DFT results

r2SCAN+rVV10 predicts that the (100) surface plane of orthorhombic FeAs2 (Pnnm, No. 58) (13.1 Å thick) (remark: doubtful: it includes the strain energy of another functional's geometry) has a surface energy γ of 2.53 J m⁻². PET-MAD-S 1.6 (machine-learned potential) predicts that trigonal ordered Mg0.25Zn0.75S (P3m1, No. 156) has a V/N of 20.4 Å³ per atom. DFT-PBE predicts that trigonal Al4N3P (P3m1, No. 156) has a D(E) averaged from about 0.4 eV below to about 0.4 eV above E_F of 0.070 states/eV per atom. r2SCAN+rVV10 gives P substituting for S (site 1 of 6) in HgZnS2 (P3m1) (1 in 18) a substitution energy E_sub of 1.74 eV. DFT-r2SCAN gives Ni substituting for Cu in lautite (CuAsS) (Pnma) (1 in 8) a substitution energy E_sub of 0.17 eV. In the lab, ZrO2 (phase not stated) shows an electron affinity of 2.07 eV. DFT-r2SCAN predicts that the (101) surface plane of tetragonal ZrO2 (P4_2/nmc, No. 137) (11.8 Å thick) has an electron affinity of 2.87 eV. DFT-PBEsol gives the (010) surface of TiTaMo2 (Imm2) (8.9 Å film) a mean nearest-neighbor separation of 2.625 Å, a film thickness (nucleus to nucleus) of 6.559 Å and a separation of the closest pair of atoms of 2.571 Å. DFT-PBEsol predicts that Zr on the Hf site in trigonal Hf2CN (P-3m1, No. 164) (1 in every 18 substituted) has a D(E) averaged from about 0.4 eV below to about 0.4 eV above E_F of 0.297 states/eV per atom.